Simulation summary

- rhombohedral barium titanate [R3m, #160], potassium atom occupying a barium lattice site: DD-RSH-CAM distance from the K atom to its nearest neighbour, O (charge +1) 2.55 Å, displacement of the K atom from the lattice site (charge +1) 0.10 Å, distance from the K atom to its nearest neighbour, O (charge -1) 2.78 Å, displacement of the K atom from the lattice site (charge -1) 0.03 Å
- NH2NH/Ir(211) (methylcyclopentadienyl precoverage 1.6 nm⁻²), 1.82 nm² cell: r2SCAN+rVV10//rev-vdW-DF2 (remark: the same calculation in rev-vdW-DF2 missed its lab check on clean surfaces) formation energy (against NH3(g) and H2(g)) 0.30 eV
- diamond cubic Si [Fd-3m], Zn on Si's site next to interstitial F, net spin 1 μB at charge 0 and 0 μB at charge -1: r2SCAN + one-dimensional multiphonon theory with HSE06 coupling (remark: the carrier changes its orbital on the way; from an extrapolated curve; other routes probably dominate; such values missed their lab check badly, and real capture can be far faster) direct multiphonon capture cross-section at 300 K (electron capture at charge 0) 5.3e-18 cm²
- clean AlN(10-10), reaction H2 → H* + H* (dissociative adsorption), 0.93 nm² cell: ωB97M-V//r2SCAN+rVV10 (remark: r2SCAN+rVV10 missed its lab check on barriers) activation barrier (from the adsorbed state) 0.12 eV, transition-state energy (relative to the separated reactants) -0.15 eV, reverse barrier 1.25 eV
- amorphous InGaZnO4, O atom (bonded to 1 In, 1 Ga and 1 Zn; 2.52 Å from the defect) at an O vacancy holding one H (charge -1; as H on metal; the missing O was bonded to 2 Ga and 1 Zn; nearest metals Ga at 1.4 Å, Zn at 1.9 Å, Ga at 2.3 Å, Ga at 3.0 Å and Zn at 3.4 Å): HSE06 on r2SCAN geometries (remark: such values missed their lab check; a learned potential made the glass; it may ionize in a larger cell; metals trap two of the electrons, and in HSE06 such forms are almost never as stable as charge +1) quadrupole coupling C_Q of ¹⁷O 4.76 MHz
- WSi2 (C11b), (112)[1-10] symmetric tilt GB, Ta on Si site, one solute atom per 0.82 nm²: r2SCAN meta-GGA (remark: not checked against measurements) Rice-Wang change in the work of separation per solute atom (negative if embrittling) (solute at its most stable site on either fracture surface) 0.41 eV, change in the work of separation per area (solute at its most stable site on either fracture surface) 0.08 J/m², free-surface segregation energy from a substitutional site in bulk WSi2 (negative if bound) (solute at its most stable site on either fracture surface) -1.98 eV
- Si3Ge (P-4m2) with In on 0.521% of the Si sites (1.9×10²⁰ cm⁻³), ordered alloy, periodic array of neutral dopants, site beside 2 Si and 2 Ge, at the undoped r2SCAN lattice, site symmetry mm2, no spin-orbit coupling: LAK on r2SCAN geometries (remark: not checked against measurements; another form is close in energy, and other methods may prefer it) shift on doping of the lowest level into which the valence band edge splits -0.179 eV, spectral weight of the lowest level into which the valence band edge splits 21 %, shift on doping of the second-lowest level into which the valence band edge splits 0.087 eV, spectral weight of the second-lowest level into which the valence band edge splits 77 %
- amorphous In-Zn oxide (In:Zn = 1:5), O atom (bonded to 1 In and 3 Zn; 3.39 Å from the defect) at interstitial H (charge -1; as H on metal; nearest metals Zn at 1.7 Å, Zn at 1.7 Å, Zn at 2.6 Å, In at 2.6 Å and In at 3.3 Å): LAK on r2SCAN geometries (remark: such values missed their lab check; a learned potential made the glass; usually not the lowest form at this charge) quadrupole coupling C_Q of ¹⁷O -1.91 MHz
- short-circuited Ru(0001)/Hf0.5Zr0.5O2(100)/Ru(0001) capacitor with a tetragonal (P42/nmc) film, 8 cation planes thick, ordered alloy, clamped to the polar phase's lattice, pseudocubic indices, fourfold axis in the plane along the polar phase's long axis, hcp Ru strained to fit the film, abrupt single-domain model: TASK on r2SCAN+rVV10 geometries (remark: the same calculation in HSE06 missed its lab check; the electrode is strained by up to 5.9%) electron barrier (mean of both interfaces) 2.21 eV, hole barrier (mean of both interfaces) 3.34 eV
- reaction Rh(EtCp)(chd)* + O* → Rh(chd)* + cyclo[C(CH2CH3)(O)CHCHCHCH]* on Rh(211) precovered with 7.9 O per nm², 1.78 nm² cell, chd: 1,3-cyclohexadiene: optB88-vdW//rev-vdW-DF2 (remark: the same calculation in rev-vdW-DF2 missed its lab check on clean surfaces' barriers; the layer rearranges into a higher form than its reference, and a lower one may exist; an adsorbate's ring lies on the surface, and has nearly left its metal; the surface itself rearranges; DFT didn't follow the whole path) activation barrier from the separately adsorbed reactants 1.48 eV
- gas-phase dissociation Mo(PMe3)2⁻ → Mo(PMe3)⁻ (as loosely held pieces) + PMe3: ωB97M-V//ωB97X-D3(BJ) (remark: not checked against measurements; a ground state's spin is unsure; more diffuse functions might bind the anion more; the ion is at best metastable) dissociation energy at 0 K 0.27 eV
- Si2Cl6* → 2 SiCl3* over Si-precovered, Si-terminated CoSi2(111) at an extra Si density of 16.1 nm⁻², 1.12 nm² cell: r2SCAN+rVV10//rev-vdW-DF2 (remark: the same calculation in rev-vdW-DF2 missed its lab check on clean surfaces' barriers; a lower path, on which other bonds change too, may exist; only an estimate, as no saddle converged) activation barrier from the adsorbed reactant 1.57 eV, energy of the transition state relative to the gas-phase reactant 1.09 eV
- disilicon dinitride oxide (Si2N2O), Si primary knock-on atom (PKA), sinoite structure, axes c < b < a, bonded to 3 N and 1 O, 200-atom cell at 0 K, kicked about 3° off [001], 12° from pointing at a bonded neighbour, on a line that passes 0.2 Å from the Si atom 4.8 Å ahead: r2SCAN molecular dynamics (remark: this method missed its lab check in oxides; from the kinematics of one head-on collision with a free atom) minimum Xe ion energy to give the threshold recoil (for any lasting damage) 37.2 eV, minimum electron energy to give the threshold recoil (for any lasting damage) 226 keV
- Ti substituting for Ir at the coincidence interface of IrAl(110) with O-terminated α-quartz SiO2(0001), one solute atom per 1.27 nm², matched at 10:6 surface cells, rotated by 0°, SiO2 strained by 1.4% and -0.6%: r2SCAN meta-GGA (remark: not checked against measurements; an idealized interface, with no sites tried inside the SiO2; the partner has distorted; the host has moments that may be an artifact; the conductor would break within itself first; the fracture surfaces are metastable; the bare oxygen-rich face may have a lower form) free-surface segregation energy from a substitutional site in bulk IrAl (negative if bound) (solute on the IrAl fracture surface) -3.65 eV
- the aqueous cleavage of the Zr-O bond of Zr(OH)3-OZr(OH)3 (a cluster model of ZrO2) by H2PO4⁻, 3 further explicit waters, etchant at 1 mol/L, a path on which the metal first binds the new group: LC-ωPBE-D3(BJ)/SMD//B3LYP-D4 (remark: this method missed its lab check; in ωB97M-V/SMD it lies below a neighboring minimum, so is no barrier from that side; includes the metal's uptake of water; the metal may hold too few waters; forms with a further bridge, which can be much lower, were left out) Gibbs energy of the second transition state relative to the separated reactants (H transfer, 25 °C) -98.2 kJ/mol
- gaseous CoCp(NMe3)⁺, quartet, cation of: (cyclopentadienyl)(trimethylamine)cobalt: ωB97X-D3(BJ) Hirshfeld charge on the Co atom 0.42 e, Hirshfeld charge on the cyclopentadienyl ligand 0.14 e, Hirshfeld charge on the trimethylamine ligand 0.43 e, Hirshfeld spin population on the Co atom 2.58, Hirshfeld spin population on the cyclopentadienyl ligand 0.35, Hirshfeld spin population on the trimethylamine ligand 0.07